Crystal & Functional & Remark & hop barrier on the terrace at the top of the step [eV] & Edge-diffusion activation barrier at the lower step edge (hop mechanism) [eV] & Activation energy for hopping down over the step edge, starting at the upper edge [eV] & ESB for a descending hop (descent transition state relative to terrace transition state) [eV] & Ea for step descent by exchange (initial state at the upper step edge) [eV] & ES barrier for descent by exchange, E_saddle(step) − E_saddle(terrace) [eV] \\
\hline
single iron adatom at the B-type step edge, with its triangular microfacet, on silver (111) & r²SCAN+rVV10 & this method missed its lab check on barriers & 0.064 & 0.401 & 0.506 & 0.464 & 0.099 & 0.057 \\